Calculated properties

Within HSE06, Hg2Sn2AsSb3 (#38) (remark: doubtful: it includes the strain energy of another functional's geometry) is found to have an energy relative to the C2 order of 49.24 meV/atom.
MgLi2SiS2Se2 (#6) (Pm-ordered, unlike-pair fraction 58%) was studied in PBEsol, where its energy relative to the C2 order equals 2.818 meV/atom.
Within PBE0, Zn2Cd2S2SeTe (#39) (remark: doubtful: it includes the strain energy of another functional's geometry) is found to have an energy relative to the C2 order of 7.224 meV/atom.
Ag2Al2STe3 (#7) (P1-ordered, unlike-pair fraction 42%) was studied in PBEsol0 (remark: doubtful: it includes the strain energy of another functional's geometry), where its energy relative to the C2 order equals 8.131 meV/atom.
HfZrTaNbSn2 (Ama2) was studied in BLYP (remark: doubtful: it includes the strain energy of another functional's geometry), where its energy relative to the C2 order equals -0.190 meV/atom.
Within r2SCAN, MgCdZnSe2S (#1) (P1-ordered, unlike-pair fraction 50%) is found to have an energy relative to the C2 order of -0.135 meV/atom.
YScN2 (#12) was studied in WC (remark: doubtful: it includes the strain energy of another functional's geometry), where its energy relative to the C2 order equals -0.279 meV/atom.
Hf3TaSiGe (#39) was studied in vdW-DF3-opt2 (remark: doubtful: it includes the strain energy of another functional's geometry), where its energy relative to the C2 order equals -2.668 meV/atom.
SrAu2GeS2Se2 (#18) (P21212-ordered, unlike-pair fraction 54%) was studied in PBEsol (remark: doubtful: the cells may differ in a second way, such as a distortion that only some of them made, so their differences needn't come from the stated change), where its energy relative to the C2 order equals -2.926 meV/atom.
GaAlBAs2P (#1) (P1-ordered, unlike-pair fraction 50%) was studied in PET-OMat-S+D3(BJ) (machine-learned potential), where its energy relative to the C2 order equals -0.886 meV/atom.
KAlSeS (#1) was studied in TM (remark: doubtful: it includes the strain energy of another functional's geometry), where its energy relative to the C2 order equals -2.045 meV/atom.
Within PBE0, Li2PbSnS2Se2 (#3) (P2-ordered, unlike-pair fraction 44%) (remark: doubtful: it includes the strain energy of another functional's geometry) is found to have an energy relative to the C2 order of 5.268 meV/atom.
B5P2AsSb2 (#1) (P1-ordered, unlike-pair fraction 67%) was studied in AM05 (remark: doubtful: it includes the strain energy of another functional's geometry), where its energy relative to the C2 order equals 0.757 meV/atom.
Cu2HgSnSe2Te2 (P1) (P1 order with 67% unlike pairs) was studied in r2SCAN, where its energy relative to the C2 order equals 3.695 meV/atom.
Y3LuS4Te2 (#2) (P-1-ordered, unlike-pair fraction 43%) was studied in r2SCANh (remark: doubtful: it includes the strain energy of another functional's geometry), where its energy relative to the C2 order equals 0.637 meV/atom.
Sr3PbCu2O6 (P-1) (P-1 order with 39% unlike pairs) was studied in PBEsol, where its energy relative to the C2 order equals 3.644 meV/atom.
Within r2SCAN, Cu2Ga2SeTe3 (#42) is found to have an energy relative to the C2 order of 9.032 meV/atom.
Within HSE06, Hf4TeSe3 (Cc) (Cc order with 50% unlike pairs) (remark: doubtful: it includes the strain energy of another functional's geometry) is found to have an energy relative to the C2 order of -4.042 meV/atom.
Within LDA, La2Co2PbGe3Si2 (#8) (remark: doubtful: it includes the strain energy of another functional's geometry) is found to have an energy relative to the C2 order of -0.873 meV/atom.
Within r2SCAN, Ga2Al2PSb3 (#1) (P1-ordered, unlike-pair fraction 50%) is found to have an energy relative to the C2 order of 0.016 meV/atom.
HfTi2Si3 (C2/c) was studied in HSE06 (remark: doubtful: it includes the strain energy of another functional's geometry), where its energy relative to the C2 order equals 1.353 meV/atom.
Y3Sc3C2 (#12) (C2/m-ordered, unlike-pair fraction 61%) was studied in HSE06 (remark: doubtful: it includes the strain energy of another functional's geometry), where its energy relative to the C2 order equals -18.81 meV/atom.
Within r2SCAN, Cd3ZnTe2Se2 (Cm) (P1 order with 50% unlike pairs) (remark: doubtful: it includes the strain energy of another functional's geometry) is found to have an energy relative to the C2 order of 2.317 meV/atom.
SrMoWS6 (#15) was studied in B3LYP (remark: doubtful: it includes the strain energy of another functional's geometry), where its energy relative to the C2 order equals -0.059 meV/atom.
Within HSE06, ZrTiN2 (#8) (remark: doubtful: it includes the strain energy of another functional's geometry) is found to have an energy relative to the C2 order of -9.361 meV/atom.
MgCd2Te3 (#21) (C222-ordered, unlike-pair fraction 27%) was studied in HSE06 (remark: doubtful: it includes the strain energy of another functional's geometry), where its energy relative to the C2 order equals 0.037 meV/atom.
HgZn2Cd2STe4 (#1) (P1-ordered, unlike-pair fraction 67%) was studied in HSE06, where its energy relative to the C2 order equals -0.296 meV/atom.
Within PBEsol, SrAg2GeS2Se2 (#1) (P1-ordered, unlike-pair fraction 56%) is found to have an energy relative to the C2 order of -0.071 meV/atom.
Within HSE06, NbWCu2Al4 (C222) (P-4m2 order) (remark: doubtful: it includes the strain energy of another functional's geometry) is found to have an energy relative to the C2 order of 7.757 meV/atom.
Mg2Ge2P3As (#6) (P1-ordered, unlike-pair fraction 58%) was studied in LDA (remark: doubtful: it includes the strain energy of another functional's geometry), where its energy relative to the C2 order equals 74.49 meV/atom.
Within WC, Mg2Cd2TeSe3 (#42) (remark: doubtful: it includes the strain energy of another functional's geometry) is found to have an energy relative to the C2 order of -0.167 meV/atom.
Within r2SCAN+D3(BJ), As2SO2 (#1) (P1-ordered, unlike-pair fraction 67%) is found to have an energy relative to the C2 order of -8.554 meV/atom.